Calculated properties

Mn$_{2}$Ta$_{2}$O$_{7}$ (C2/m, no. 12) by r2SCAN+U → energy separation to the next valence band of the same spin 0.00 eV
UIBr6 (C2/m) by r2SCAN+rVV10 → energy separation to the next valence band of the same spin 0.06 eV, E$_{VBM}$ − E$_{VBM}$(opposite spin) 0.11 eV
CsTlIrF$_{6}$ (P312, no. 149) by r2SCAN → energy separation to the next valence band of the same spin 0.10 eV
Bi$_{2}$CoFeO$_{6}$ (P4mm, no. 99) by r2SCAN+U → energy separation to the next valence band of the same spin 0.00 eV
Ba$_{2}$Ir$_{3}$SbO$_{12}$ (C2, no. 5) by r2SCAN → energy separation to the next valence band of the same spin 0.00 eV
perovskite potassium trifluorocobaltate(II) (Pm$\bar{3}$m, no. 221) by r2SCAN+U → energy separation to the next valence band of the same spin 0.00 eV
RbAgMnCl$_{6}$ (C2, no. 5) by r2SCAN+U+rVV10 → energy separation to the next valence band of the same spin 0.00 eV
Sr$_{2}$PdRhO$_{6}$ (C2/m, no. 12) by r2SCAN → energy separation to the next valence band of the same spin 0.14 eV
Cs$_{2}$K$_{3}$IrO$_{6}$ (C2/m, no. 12) by r2SCAN → energy separation to the next valence band of the same spin 0.00 eV
SrMnInCl$_{5}$ (C2/c, no. 15) by r2SCAN+U+rVV10 → energy separation to the next valence band of the same spin 0.11 eV
CeLa₂Tl₃Se₆ (C2/m) by r2SCAN+rVV10 → energy separation to the next valence band of the same spin 0.63 eV, E$_{VBM}$ − E$_{VBM}$(opposite spin) 0.59 eV
MgNb$_{2}$V$_{2}$O$_{8}$ (C2, no. 5) by r2SCAN+U → energy separation to the next valence band of the same spin 0.00 eV
NaTlTcBr$_{6}$ (P$\bar{3}$1c, no. 163) by r2SCAN+rVV10 → energy separation to the next valence band of the same spin 0.21 eV
Rb2HoPuTe4 (P2/m) by r2SCAN+rVV10 → energy separation to the next valence band of the same spin 0.08 eV
Cs2OsH7 (C2/c) by r2SCAN → energy separation to the next valence band of the same spin 0.03 eV
CsTiAt3 (P63/mmc) by r2SCAN+rVV10 → energy separation to the next valence band of the same spin 0.00 eV
CsK$_{2}$TiF$_{6}$ (P2$_{1}$/c, no. 14) by r2SCAN+U → energy separation to the next valence band of the same spin 0.00 eV
Li$_{4}$FeTaO$_{6}$ (C2, no. 5) by r2SCAN+U → energy separation to the next valence band of the same spin 0.03 eV
NpHI$_{6}$ (C2/m, no. 12) by r2SCAN+rVV10 → energy separation to the next valence band of the same spin 0.34 eV
Mn$_{12}$O$_{7}$F$_{17}$ (P1, no. 1) by r2SCAN+U → energy separation to the next valence band of the same spin 0.27 eV
Li$_{3}$PbMnO$_{6}$ (P1, no. 1) by r2SCAN → energy separation to the next valence band of the same spin 0.09 eV
CuMg$_{2}$IrO$_{6}$ (P1, no. 1) by r2SCAN → energy separation to the next valence band of the same spin 0.16 eV
Gd4NCl5 (C2/m) by r2SCAN → energy separation to the next valence band of the same spin 0.06 eV
Ca$_{3}$FeAlZr$_{2}$SiO$_{12}$ (I$\bar{4}$2d, no. 122) by r2SCAN+U → energy separation to the next valence band of the same spin 0.00 eV